Calculated properties

[r2SCAN meta-GGA] HfSi₄W₂Zr (Pm, #6): mean distance from Hf to its 7 nearest neighbours = 2.708 Å
[DFT (PBEsol)] HfZr3O8 (P1): mean distance from Hf to its 7 nearest neighbours = 2.142 Å
[DFT (PBE)] HfZrO₄ (HZO) (Pc, #7): mean distance from Hf to its 7 nearest neighbours = 2.164 Å
[DFT (PBE)] HfNbSi₈Ti₂Zr₄ (Pm, #6): mean distance from Hf to its 7 nearest neighbours = 2.748 Å, mean distance from Nb to its 7 nearest neighbours = 2.699 Å
[DFT (PBE)] HfO₄W (Pc, #7): mean distance from Hf to its 7 nearest neighbours = 2.143 Å, mean distance from W to its 7 nearest neighbours = 2.096 Å